Computed values

With DFT-r2SCAN, we obtain for YGa$_{2}$ (I4$_{1}$/amd) (remark: metallic, and in good metals electrons carry most of the heat) a bulk over shear modulus of 1.48, a longitudinal sound speed of 5.12 km/s, a transverse sound speed of 3.05 km/s, a mean sound speed of 3.38 km/s, a Debye temperature of 366 K and a minimum lattice thermal conductivity of 0.82 W/(m K).
With DFT-r2SCAN, we obtain for Au$_{4}$InSb (Cm) (remark: metallic, and in good metals electrons carry most of the heat) a bulk over shear modulus of 12.2, a longitudinal sound speed of 2.74 km/s, a transverse sound speed of 0.74 km/s, a mean sound speed of 0.85 km/s, a Debye temperature of 90 K and a minimum lattice thermal conductivity of 0.30 W/(m K).